[PBEsol] tetragonal Pd3In2 (space group I4/mmm, No. 139), on the lattice of Pd3Al2: lowest optical-branch frequency at the BZ center (negative for an imaginary mode) = 130.4 cm⁻¹
[SevenNet-l3i5 (machine-learned potential)] CdPbC4N4S4 (space group C2): formation energy from the elements = 0.06 eV/atom
[PBEsol] tetragonal PdNiSn (space group P4_2/mmc, No. 131) (remark: without LO-TO splitting): top zone-centre optical mode = 282 cm⁻¹
[HSE06] orthorhombic Pd2Au (space group Immm, No. 71) (remark: doubtful: it includes the strain energy of another functional's geometry): total-energy difference E − E_I4/mmm = -2.30 meV atom⁻¹